* Ni2FeGaN (P4/mmm): r2SCAN net magnetic moment μ 0.4 μB per atom
* CuNb6AsP (P-6), (0001) biaxial strain, ε = -1.2%: r2SCAN+SOC theoretical energy gap 0.0 eV
* MoHfO5 (Amm2), under 2 GPa: HSE06 (remark: doubtful) theoretical lowest direct band-gap energy E_dir 0.454 eV
* InAu2Sb2 (P6_3/mmc), in the unit cell of Au2InBi2: r2SCAN average nearest-neighbor distance 2.915 angstrom, average distance from the Sb site to its 4 nearest neighbors 2.910 angstrom
* BaVMnP2 (F222): r2SCAN (remark: not the ground state; doubtful: the cell isn't fully relaxed) net magnetic moment μ 0.4 μB per atom
* Cu2Sr2SiGe3 (Amm2): r2SCAN E_form -0.4 eV atom⁻¹
* TiSiC2 (P-4m2): PBEsol hole effective mass (harmonic mean over directions) 1.182 m_0
* Ir7Ru (Fm-3m): GFN1-xTB (tight binding) (remark: without LO-TO splitting) highest-frequency Γ mode without LO–TO splitting 125 cm^-1